Simulation summary

| formula | space group | case | theory | remark | result |
|---|---|---|---|---|---|
| diamond cubic Si | Fd-3m | neutral Li interstitial, 54-atom cell, from the pure elements | LDA | doubtful: it includes the strain energy of another functional's geometry | defect formation enthalpy ΔH$_f$ -0.03 eV |
| hexagonal ScAl$_2$N$_3$ | P6$_3$mc | Fe replacing Sc (Fe$_\text{Sc}$), 1 in every 6 substituted | r2SCAN | doubtful: it includes the strain energy of another functional's geometry | substitution energy 3.32 eV |